Simulation summary

Mo2Al2C (space group P63/mmc) by GGA-PBEsol → frequency of the lowest Γ-point optical mode (negative values denote imaginary frequencies) 24.93 cm-1, ρab (phonon-limited, 300 K) 16.91 uOhm cm, phonon-induced electrical resistivity in the c direction at 300 K 242.0 uOhm cm, electron-phonon coupling constant λ 0.316, electronic mean free path at T = 300 K 7.267 nm
Bi2O2S (space group P-3m1), -1% biaxial strain in the (0001) plane by SOGGA11 → frequency of the lowest Γ-point optical mode (negative values denote imaginary frequencies) 72.46 cm-1
CaAgCsH₄ (space group I4mm, No. 107) by r²SCAN → frequency of the lowest Γ-point optical mode (negative values denote imaginary frequencies) -513.4 cm-1, average high-frequency dielectric constant 3.983, static refractive index n(0) averaged over directions 1.996
AgSO₄ (space group P1̄, No. 2), under biaxial strain of -1.5% in the (010) plane by GGA-PBEsol → frequency of the lowest Γ-point optical mode (negative values denote imaginary frequencies) 66.88 cm-1